Calculated properties

According to r2SCAN+rVV10, a surface Ru atom (bonded to 9 Ru, and to Ge of the adsorbate; 1.2 Å below the adsorbate-free surface's top heavy atom) beside reacted GeCl4 (split into Cl2Ge (on O and Ru) and 2 × Cl (on Ru)) on Ru(0001), with a quarter layer of O in hcp hollows (2×2) (coverage 0.99 per nm²) (remark: other products may be lower) has a smallest bond length d(Ru–Ru) of 2.54 Å, a longest Ru-Ru bond distance of 2.81 Å and a surface–adsorbate Ru–Ge bond length of 2.39 Å.

At the harmonic transition-state theory on r2SCAN+rVV10//rev-vdW-DF2 level, the reaction Ir(C2H4)2(acac)* → Ir(CH3C(O)CC(CH3)O)(C2H4)2* + H* on Ir(211) (acac: acetylacetonate) (remark: the same calculation in rev-vdW-DF2 missed its lab check on barriers; it probably has a faster way to split) shows a log10 of the forward rate coefficient in s⁻¹ at 200 °C of 4.9, a log10 of the forward rate coefficient in s⁻¹ at 300 °C of 6.6, a log10 of the forward rate coefficient in s⁻¹ at 400 °C of 7.7, a log10 of the reverse rate constant in s⁻¹ at 300 °C, per site at unit coverages of -10.5 and a log10 of the fraction of gas-phase collisions with the surface that lead to reaction at 300 °C of 0.0.

At the r2SCAN+rVV10 level, Mg/Hf co-substituted wurtzite GaN with cation-site fractions of 8.33% Mg and 8.33% Hf ((0001) film at +2% biaxial strain, one quasi-random Ga40Mg4Hf4N48 cell, single domain) (remark: this method missed its lab check) shows an out-of-plane d33,f of a substrate-clamped film of 5.55 pm/V.

According to HSE06 on r2SCAN+rVV10 geometries, rock salt Al0.67Sc0.33N with La on 4.17% of the cation sites (stress-free, one quasi-random Al30Sc16La2N48 cell) (remark: not checked against measurements) has a valence band top measured from that of the wurtzite phase, using anion alignment of 1.00 eV and a CBO with respect to the wurtzite phase (anion-aligned, positive if higher than in wurtzite) of -0.90 eV.